crystal; case; theory; remark; spin-up resistance-area product [fΩ m²]; spin-down specific resistance [fΩ m²]
Mn at the Σ9 symmetric tilt GB in fcc Ir with boundary plane (221) and tilt axis [1-10]; replacing Ir, 4.51 solute atoms per nm²; PBEsol + Landauer transport; "the same calculation in r2SCAN missed its lab check on pure metals' clean boundaries; what a magnetic solute adds depends strongly on the functional; may not be converged"; 1.27; 1.76
Co at the Σ9 (114)[1-10] symmetric tilt grain boundary in bcc W; substituting for W, 4.69 solute atoms per nm²; r2SCAN + Landauer transport; "this method missed its lab check on pure metals' clean boundaries; what a magnetic solute adds depends strongly on the functional; the functionals differ on the solute's moment; may not be converged"; 3.41; 2.85
Mn substituting for Al at the Σ3 (112)[1-10] symmetric tilt grain boundary in CsCl-type NiAl; 1.24 solute atoms per nm²; LDA + Landauer transport; "the same calculation in r2SCAN missed its lab check on pure metals' clean boundaries; what a magnetic solute adds depends strongly on the functional; may not be converged"; 0.632; 0.797
Mn substituting for Al at the Σ5 (310)[001] symmetric tilt grain boundary in L12 Al₃Sc; 1.89 solutes per nm² of boundary; r2SCAN + Landauer transport; "this method missed its lab check on pure metals' clean boundaries; the functionals differ widely on the added resistance; what a magnetic solute adds depends strongly on the functional; may not be converged"; 3.98; 3.97
Mn at the Σ19 symmetric tilt GB with boundary plane (116) and tilt axis [1-10] in bcc Mo; replacing Mo, 3.27 solute atoms per nm²; LDA + Landauer transport; "the same calculation in r2SCAN missed its lab check on pure metals' clean boundaries; what a magnetic solute adds depends strongly on the functional; the functionals differ on the solute's moment; may not be converged; the boundary changed form in its last relaxation; its magnetic state is unsure"; 1.30; 1.30
Mo segregated at the fcc Cu Σ5 (310)[001] symmetric tilt GB; replacing Cu, 2.47 solute atoms per nm²; r2SCAN + Landauer transport; "this method missed its lab check on pure metals' clean boundaries; what a magnetic solute adds depends strongly on the functional; the functionals differ on the solute's moment; may not be converged"; 1.21; 1.21
Mn substituting for Co at the Σ11 (113)[1-10] symmetric tilt grain boundary in fluorite CoSi2; 1.07 solute atoms per nm²; PBEsol + Landauer transport; "the same calculation in r2SCAN missed its lab check on pure metals' clean boundaries; the functionals differ widely on the added resistance; what a magnetic solute adds depends strongly on the functional; the functionals differ on the solute's moment; may not be converged"; 3.78; 3.78
bcc Mo(110) / 9 atomic planes of O-terminated monoclinic MoO2(010) / bcc Mo(110) junction; written from the bottom layer up, lattice-matched with 12:3:12 surface cells, strains up to 2.8%, close-packed rows misoriented by 12° at the lower interface and 12° at the upper; LDA + Landauer transport; "the same calculation in r2SCAN missed its lab check on sharp joins of pure metals; an idealized interface; a layer is distorted or partly rebuilt; its magnetic state is unsure; a lower structure may exist"; 7.14; 7.14
the fcc Ir(111) / L10 TiAl(101) junction; listed from the bottom up, matched at 4:2 surface cells, strained by up to 2.5%, close-packed rows parallel; LDA + Landauer transport; "the same calculation in r2SCAN missed its lab check on sharp joins of pure metals; an idealized interface; its magnetic state is unsure"; 2.23; 2.23
interface between fcc Cu(111) and CsCl-type RuAl(110); bottom-to-top order, 12:5 surface-cell match, maximum strain 1.9%, 5° twist between close-packed rows of successive crystals; LDA + Landauer transport; "the same calculation in r2SCAN missed its lab check on sharp joins of pure metals; an idealized interface; its magnetic state is unsure"; 1.95; 1.95
the (30-34)[1-210] symmetric tilt grain boundary in hcp Ti; -; PBEsol + Landauer transport; "the same calculation in r2SCAN missed its lab check; its magnetic state is unsure"; 4.95; 4.95
the B20 CoSi(001) / 7.8 O atoms per nm² / B20 CoSi(001) junction; listed from the bottom up, close-packed rows parallel; PBEsol + Landauer transport; "the same calculation in r2SCAN missed its lab check on sharp joins of pure metals; an idealized interface; sensitive to the cell, as the crystal has few channels; its magnetic state is unsure; a lower structure may exist"; 52.8; 76.1
Mn-for-Ni substitution at the (110) twin boundary of MnP-structure NiSi; 1.47 solutes per nm² of boundary; PBEsol + Landauer transport; "the same calculation in r2SCAN missed its lab check on pure metals' clean boundaries; the functionals differ widely on the added resistance; what a magnetic solute adds depends strongly on the functional; the functionals differ on the solute's moment; may not be converged"; 2.83; 3.00
the hcp Ru(0001) / L10 TiAl(101) junction; listed from the bottom up, matched at 4:2 surface cells, strained by up to 2.7%, close-packed rows parallel; PBEsol + Landauer transport; "the same calculation in r2SCAN missed its lab check on sharp joins of pure metals; an idealized interface; its magnetic state is unsure"; 2.01; 2.01
the fcc Cu(111) / B20 CoSi(001) junction; listed from the bottom up, matched at 14:4 surface cells, strained by up to 0.5%, each crystal's close-packed rows turned from the last one's by 8°; LDA + Landauer transport; "the same calculation in r2SCAN missed its lab check on sharp joins of pure metals; an idealized interface; sensitive to the cell, as the crystal has few channels; its magnetic state is unsure"; 44.0; 44.0
manganese replacing ruthenium at a Σ5 (310)[001] symmetrical tilt boundary in CsCl-structured RuAl; 1.18 solutes per nm² of boundary; PBEsol + Landauer transport; "the same calculation in r2SCAN missed its lab check on pure metals' clean boundaries; what a magnetic solute adds depends strongly on the functional; may not be converged"; 4.25; 4.21
Co impurity at the hcp Ru (11-21)[1-100] symmetric tilt GB; replacing Ru, 4.77 solute atoms per nm²; r2SCAN + Landauer transport; "this method missed its lab check on pure metals' clean boundaries; what a magnetic solute adds depends strongly on the functional; the functionals differ on the solute's moment; may not be converged"; 0.970; 0.825
the hcp Ti(0001) / Si-terminated fluorite CoSi2(111) junction; listed from the bottom up, matched at 12:7 surface cells, strained by up to 1.1%, each crystal's close-packed rows turned from the last one's by 11°; LDA + Landauer transport; "the same calculation in r2SCAN missed its lab check on sharp joins of pure metals; an idealized interface; may not be converged; its magnetic state is unsure"; 5.25; 5.25
the fcc Cu(111) / about 10 Å of melt-quenched Ti2ON / fcc Cu(111) junction; the lowest in energy of 3 small samples, listed from the bottom up, close-packed rows parallel, the two leads aligned; PBEsol + Landauer transport; "the same calculation in r2SCAN missed its lab check on sharp joins of pure metals; a learned potential made the glass; its magnetic state is unsure"; 6.79; 6.79
Mn substituting for Si at the (112)[1-10] symmetric tilt grain boundary in C11b MoSi2; 1.22 solute atoms per nm²; r2SCAN + Landauer transport; "this method missed its lab check on pure metals' clean boundaries; the functionals differ widely on the added resistance; what a magnetic solute adds depends strongly on the functional; the functionals differ on the solute's moment; may not be converged; sensitive to the cell, as the crystal has few channels"; 69.9; 39.4
bcc Mo(110) / 44.3 O atoms per nm² / bcc W(110) junction; listed bottom to top, strain ≤ 0.3%, close-packed rows parallel; PBEsol + Landauer transport; "the same calculation in r2SCAN missed its lab check on sharp joins of pure metals; an idealized interface; its magnetic state is unsure; a lower structure may exist"; 14.0; 12.8
fcc Cu(111) / L10 TiAl(101) junction; bottom-to-top order, 18:7 surface-cell match, maximum strain 1%, 19° twist between close-packed rows of successive crystals; r2SCAN + Landauer transport; "this method missed its lab check on sharp joins of pure metals; an idealized interface; may not be converged; its magnetic state is unsure"; 3.20; 3.06
TaN (22-43) twin boundary (WC type); -; r2SCAN + Landauer transport; "this method missed its lab check on pure metals' clean boundaries; sensitive to the cell, as the crystal has few channels"; 763; 343
Co substituting for Al at the (211) twin boundary in θ-CuAl2; 1.36 solutes per nm² of boundary; PBEsol + Landauer transport; "the same calculation in r2SCAN missed its lab check on pure metals' clean boundaries; may include another fault beside the boundary; what a magnetic solute adds depends strongly on the functional; the functionals differ on the solute's moment; may not be converged; its magnetic state is unsure"; 2.09; 2.09
D022 Al3Ti(112) / 7.3 F atoms per nm² / D022 Al3Ti(112) junction; sequence given from the bottom, parallel close-packed rows, twinned leads; LDA + Landauer transport; "the same calculation in r2SCAN missed its lab check on sharp joins of pure metals; an idealized interface; its magnetic state is unsure; a lower structure may exist"; 5.15; 5.15
B20 CoSi(001) / 7 atomic planes of Ti-terminated rock-salt TiN(111) / B20 CoSi(001) junction; written from the bottom layer up, lattice-matched with 5:12:5 surface cells, strains up to 2.4%, close-packed rows misoriented by 7° at the lower interface and 7° at the upper; r2SCAN + Landauer transport; "this method missed its lab check on sharp joins of pure metals; an idealized interface; may not be converged; sensitive to the cell, as the crystal has few channels"; 113; 128
Co at the Σ11 (113)[1-10] STGB in fcc Rh; replacing Rh, 8.35 solute atoms per nm²; r2SCAN + Landauer transport; "this method missed its lab check on pure metals' clean boundaries; what a magnetic solute adds depends strongly on the functional; may not be converged"; 0.873; 0.814
bcc Mo(110) / 45.5 O atoms per nm² / hcp Ru(0001) junction; bottom-to-top order, 14:15 surface-cell match, maximum strain 1.4%, 11° twist between close-packed rows of successive crystals; LDA + Landauer transport; "the same calculation in r2SCAN missed its lab check on sharp joins of pure metals; an idealized interface; its magnetic state is unsure; a lower structure may exist"; 12.7; 12.7
bcc-W(110)/hcp-Ti(0001)/bcc-W(110) trilayer with 2 atomic layers of Ti; from bottom to top, 15:14:15 cell coincidence, strain no more than 1.3%, close-packed rows aligned; r2SCAN + Landauer transport; "this method missed its lab check on sharp joins of pure metals; an idealized interface; a layer is distorted or partly rebuilt"; 4.38; 4.38
Σ19 (331)[1-10] symmetric tilt grain boundary in rock-salt TiN; -; LDA + Landauer transport; "the same calculation in r2SCAN missed its lab check on pure metals' clean boundaries; its magnetic state is unsure"; 1.84; 1.84
MoP (30-32) twin boundary (WC type); -; r2SCAN + Landauer transport; this method missed its lab check on pure metals' clean boundaries; 5.30; 5.46